DFT results

La3IrIn3Ge2 (space group P-62m, hexagonal); r2SCAN; average Bader volume of La: 23.3 Å³; average Bader volume of Ir: 26.5 Å³; average Bader volume of In: 22.7 Å³; average Bader volume of Ge: 28.5 Å³
TiIr4Zn2Ge (space group P4/mmm); r2SCAN; average Bader volume of Ti: 8.5 Å³; average Bader volume of Ir: 18.1 Å³; average Bader volume of Zn: 9.6 Å³; average Bader volume of Ge: 11.0 Å³
La12ZrCo7 (space group R-3, rhombohedral); r2SCAN; average Bader volume of La: 31.9 Å³; average Bader volume of Zr: 15.5 Å³; average Bader volume of Co: 22.9 Å³
Sc2Ag (space group Cmcm, orthorhombic); r2SCAN; average Bader volume of Sc: 15.5 Å³; average Bader volume of Ag: 30.4 Å³
ScHf2Ru3 (space group P4/mmm); r2SCAN; average Bader volume of Sc: 10.1 Å³; average Bader volume of Hf: 12.8 Å³; average Bader volume of Ru: 21.5 Å³
C12H11F3N6 (space group P-1, triclinic); r2SCAN+rVV10; average Bader volume of C: 8.9 Å³; average Bader volume of H: 6.2 Å³; average Bader volume of N: 17.0 Å³; average Bader volume of F: 15.0 Å³
Mg5(BO3)3F (space group Pnma); r2SCAN; average Bader volume of Mg: 4.7 Å³; average Bader volume of B: 1.4 Å³; average Bader volume of O: 14.3 Å³; average Bader volume of F: 12.5 Å³
Mg2Ta2Ir3 (space group R-3m, rhombohedral); r2SCAN; average Bader volume of Mg: 6.4 Å³; average Bader volume of Ta: 14.2 Å³; average Bader volume of Ir: 27.4 Å³
hexagonal Laves phase LaOs2; r2SCAN; average Bader volume of La: 18.5 Å³; average Bader volume of Os: 19.5 Å³
La3SiN3Se2 (space group R-3, rhombohedral); r2SCAN; average Bader volume of La: 21.1 Å³; average Bader volume of Si: 3.3 Å³; average Bader volume of N: 16.7 Å³; average Bader volume of Se: 35.9 Å³
Cu2WSe4 (copper tungsten selenide) (space group P-42m, tetragonal); r2SCAN+rVV10; average Bader volume of Cu: 14.2 Å³; average Bader volume of W: 15.8 Å³; average Bader volume of Se: 30.8 Å³
SrCaAgBi (space group F-43m, cubic); r2SCAN+rVV10; average Bader volume of Sr: 20.2 Å³; average Bader volume of Ca: 16.0 Å³; average Bader volume of Ag: 34.9 Å³; average Bader volume of Bi: 47.0 Å³